First-principles data

Crystal & Case & Method & Remark & Result \\
\hline
bare Au(111) & ordered monolayer of the carboxylic acid C12H24O3 (R-COOH → RCOO* + ½ H2, R = 11-hydroxyundecyl), 3.92 molecules per nm², 2 per cell & BEEF-vdW on rev-vdW-DF2 geometries & this kind of calculation missed its lab check; such changes were mostly too negative; without the herringbone reconstruction & change in work function on coating -0.13 eV \\
clean Ti(0001) & ordered monolayer of the phosphonic acid C4H11O3P (R-PO(OH)2 → RPO3H* + ½ H2, R = butyl), 3.85 molecules per nm², 2 per cell & r2SCAN+rVV10 on rev-vdW-DF2 geometries & this kind of calculation missed its lab check; r2SCAN+rVV10's magnetism here may be an artefact; such changes were mostly too negative; without spin, though the layer may be magnetic & change in work function on coating -2.26 eV \\
bare RuAl(110) & ordered monolayer of the carboxylic acid C13H10O2 (R-COOH → RCOO* + ½ H2, R = biphenyl-4-yl), 3.99 molecules per nm², 2 per cell & rev-vdW-DF2 & this kind of calculation missed its lab check; r2SCAN+rVV10's magnetism here may be an artefact; such changes were mostly too negative & change in work function on coating -1.37 eV \\
bare β-Ga2O3(010) & ordered monolayer of the sulfonic acid C12H26O3S (R-SO3H → RSO3* + H*, R = dodecyl, H* on a surface anion), 2.91 molecules per nm², 2 per cell & BEEF-vdW on rev-vdW-DF2 geometries & this kind of calculation missed its lab check; such changes were mostly too negative & change in work function on coating (the step in the vacuum level, with no band bending) -0.41 eV \\
bare tetragonal SrTiO3(001), SrO-ended & ordered monolayer of the alcohol C12H26O (R-OH → RO* + H*, R = dodecyl, H* on a surface anion), 3.3 molecules per nm², 1 per cell & BEEF-vdW on rev-vdW-DF2 geometries & this kind of calculation missed its lab check; such changes were mostly too negative & change in work function on coating (the step in the vacuum level, with no band bending) 1.31 eV \\
clean Al(111) & ordered monolayer of the thiol C18H38S (R-SH → RS* + ½ H2, R = octadecyl), 4.84 molecules per nm², 1 per cell & r2SCAN+rVV10 on rev-vdW-DF2 geometries & this kind of calculation missed its lab check; such changes were mostly too negative; a thicker slab binds a little more weakly & change in work function on coating -0.93 eV \\
clean Rh(111) & ordered monolayer of the phosphonic acid C12H27O3P (R-PO(OH)2 → RPO3* + H2, R = dodecyl), 4.6 molecules per nm², 2 per cell & BEEF-vdW on rev-vdW-DF2 geometries & this kind of calculation missed its lab check; such changes were mostly too negative & change in work function on coating -0.88 eV \\
clean NiAl(110) surface & ordered monolayer of the carboxylic acid C13H23F3O2 (R-COOH → RCOO* + ½ H2, R = 12,12,12-trifluorododecyl), 2.89 molecules per nm², 1 per cell & optB88-vdW on rev-vdW-DF2 geometries & this kind of calculation missed its lab check; such changes were mostly too negative; noisy by about 0.05 eV & change in work function on coating -1.06 eV \\
clean Ni(111) & ordered monolayer of the carboxylic acid C7HF5O2 (R-COOH → RCOO* + ½ H2, R = pentafluorophenyl), 3.85 molecules per nm², 2 per cell & r2SCAN+rVV10 on rev-vdW-DF2 geometries & this kind of calculation missed its lab check; such changes were mostly too negative & change in work function on coating 0.14 eV \\
clean TiN(100) surface & ordered monolayer of the thiol C12H23F3S (R-SH → RS* + ½ H2, R = 12,12,12-trifluorododecyl), 3.74 molecules per nm², 1 per cell & BEEF-vdW on rev-vdW-DF2 geometries & this kind of calculation missed its lab check; such changes were mostly too negative & change in work function on coating 2.36 eV \\
clean TiC(100) surface & ordered monolayer of the carboxylic acid C13H26O2 (R-COOH → RCOO* + ½ H2, R = dodecyl), 5.36 molecules per nm², 1 per cell & BEEF-vdW on rev-vdW-DF2 geometries & this kind of calculation missed its lab check; such changes were mostly too negative & change in work function on coating -0.20 eV \\
bare α-Al2O3(1-102) & ordered monolayer of the carboxylic acid C13H26O2 (R-COOH → RCOO* + H*, R = dodecyl, H* on a surface anion), 4.11 molecules per nm², 1 per cell & rev-vdW-DF2 & this kind of calculation missed its lab check; such changes were mostly too negative & change in work function on coating (the step in the vacuum level, with no band bending) -1.42 eV \\